r2SCAN molecular dynamics run on rearranged form of bare monoclinic HfO2(001), then modified (O replaced by 2 F: 11.4 per nm²), recoil ejection of HfF from the surface, kick along the outward normal to the group HfF as a whole with ligands that it shared with its neighbours, which has 2 Hf-O, 4 Hf-F and 1 F-Hf bonds to the surface and whose Hf lies 1.22 Å below the highest atom, 1.06 nm² cell at 0 K, one trajectory after a recoil of 20.23 eV (remark: may be off, as the trajectory didn't conserve energy well) finished: gain in potential energy (at 349.18 fs) = 14.59 eV, gain in potential energy (at 391.96 fs) = 13.57 eV
r2SCAN molecular dynamics run on clean Al(111) + 4.8 Br/nm², recoil ejection of Br from the surface, single recoil event of 3.912 eV, outermost Br knocked outward at 0° to the surface normal, 1 Br-Al bond to the substrate, 0.83 nm² supercell at 0 K finished: gain in potential energy (at 16.99 fs) = 0.26 eV, gain in potential energy (at 36.05 fs) = 0.63 eV, gain in potential energy (at 57.65 fs) = 0.93 eV, gain in potential energy (at 81.03 fs) = 1.43 eV, gain in potential energy (at 108.3 fs) = 1.86 eV, gain in potential energy (at 143.36 fs) = 2.28 eV
r2SCAN molecular dynamics run on initially clean asymmetric-dimer Si(100)-p(2×2) with HF added to a coverage of 1.7 × 10¹⁴ cm⁻², recoil ejection of SiF from the surface, SiF group with 3 Si–Si bonds to the solid and its Si at 1.50 Å below the outermost atom, launched as a whole with 8.453 eV along the outward normal, 1.18 nm² surface cell, T = 0 K, single trajectory finished: gain in potential energy (at 8.8 fs) = 0.94 eV, gain in potential energy (at 19.3 fs) = 2.89 eV, gain in potential energy (at 31.3 fs) = 4.51 eV, gain in potential energy (at 44.8 fs) = 5.12 eV, gain in potential energy (at 61.3 fs) = 5.45 eV, gain in potential energy (at 79.3 fs) = 6.03 eV